Computed values

gaseous SiCl(NH3)⁺, singlet, cation of: amminechlorosilicon | ωB97X-D3(BJ) | Hirshfeld charge on the Si atom 0.52 e | Hirshfeld charge on the Cl atom 0.00 e | Hirshfeld charge on the ammine ligand 0.47 e
bare TiN(100) surface, reaction C6H9* + H2 → hexyne + H* at a full inhibitor layer of 3-hexyne (bound by hexyne → C6H9* + ½ H2; 2.8 per nm²), 10 Pa gas pressure, 1.78 nm² cell | transition-state theory on r2SCAN+rVV10 (remark: this method missed its lab check on layers' densities and losses) | Arrhenius activation energy of the reaction from the adsorbed state (250 °C) 0.61 eV | log10 of the prefactor of the reaction from the adsorbed state in s⁻¹ (250 °C) 12.4 | log10 of the rate constant of the reaction from the adsorbed state in s⁻¹ (250 °C) 6.5 | log10 of the reverse rate constant in s⁻¹ (250 °C) 8.9 | Arrhenius activation energy of desorption of the gaseous product (250 °C) 0.62 eV | log10 of the prefactor of desorption of the gaseous product in s⁻¹ (250 °C) 17.3
freestanding (011)-oriented Hf0.5Zr0.5O2 thin film 4 cation layers thick, cut from the ferroelectric orthorhombic Pca2_1 phase, P_s along c, interleaved Hf and Zr atomic layers, nothing adsorbed | r2SCAN+rVV10 (remark: not checked against measurements; includes the effect of the field from its faces' net charge; it may have no barrier to the lower form; only metastable) | excess stress per face along the cell's 5.25 Å edge (positive if tensile) -1.45 N/m | excess stress per face perpendicular to the cell's 5.25 Å edge (positive if tensile) 4.30 N/m | magnitude of the shear excess stress per face along the cell's 5.25 Å edge 1.40 N/m
NH2/NH-terminated β-Si3N4(0001) (6.0 and 6.0 nm⁻², respectively), etch step (*N)2(*NH)Si(NH2) + HF(g) + NH3(g) → (*N)(*NH)SiF(NH2) + *NH + NH3(g) (HF breaking the Si-N back bond (to *N), with NH3 as the proton's relay), 1.50 nm² supercell | r2SCAN+rVV10 | zero-point correction to the activation barrier (from the adsorbed state) 0.03 eV | zero-point correction to the transition-state energy (relative to the separated reactants) 0.21 eV | zero-point correction to the co-adsorption energy of both molecules before reaction 0.18 eV
a-InGaZnO (In:Ga:Zn = 4:2:3), Zn atom (bonded to 5 O; 3.91 Å from the defect) at an O vacancy holding one H (charge -1; as H on metal; the missing O was bonded to 3 In; nearest metals In at 1.7 Å, In at 2.1 Å, In at 2.3 Å, Ga at 3.0 Å and Zn at 3.1 Å) | r2SCAN meta-GGA (remark: such values missed their lab check; a learned potential made the glass; it may ionize in a larger cell; metals trap two of the electrons, and in HSE06 such forms are almost never as stable as charge +1) | quadrupole coupling C_Q of ⁶⁷Zn -15.8 MHz | field-gradient asymmetry η 0.20
amorphous In-Ga-Zn oxide (In:Ga:Zn = 1:1:2), O atom (bonded to 2 In and 1 Zn; 3.98 Å from the defect) at interstitial H (charge -1; as H on metal; nearest metals Zn at 1.8 Å, In at 1.9 Å, Zn at 2.9 Å, Ga at 3.0 Å and Zn at 3.2 Å) | r2SCAN meta-GGA (remark: such values missed their lab check; a learned potential made the glass; usually not the lowest form at this charge) | quadrupole coupling C_Q of ¹⁷O 3.99 MHz | field-gradient asymmetry η 0.44
dried amorphous SiO2, with strained, exposed Si and 1.4 free OH per nm², reaction O-H* + B2H6 → O-B2H5* + H2, 1.45 nm² cell | r2SCAN+rVV10 (remark: one patch of a glass that a learned potential made; other bonds change too; the slab has a lower form) | length of the new B-O bond in the product 1.53 Å
F-terminated m-HfO2(-111) (18.3 F nm⁻²), N atom (bonded to 2 C and Si, and to Hf of the surface; one of 2 alike) of intact adsorbed SiMe2(NMe2)2, adsorbed at an areal density of 0.76/nm² | HSE06 ΔSCF on r2SCAN+rVV10 geometries (remark: its lab check passed, but had no case like this; the surface is metastable, as it has a lower form; a bond of the surface opens) | core-level N 1s binding energy (from the vacuum level of the adsorbate-free surface, calibrated to one measured line) 406.73 eV